We ran rev-vdW-DF2 on the band of the C-C stretch of CH3 bonded to C (mixed with the rock of CH3 bonded to C; the higher in wavenumber of 2 such; 2 modes per cell) at the reacting site after the step O-H* + SiMe3(NEt2) → O-SiMe2(NEt2)* + CH4 on a-SiO₂ (4.1 OH/nm²) (cell area 1.5 nm²) (remark: not checked against measurements; one small patch, and a learned potential made the glass; the product may have lower forms) and found that its infrared intensity per cell for polarization perpendicular to the surface is 3.9 km/mol.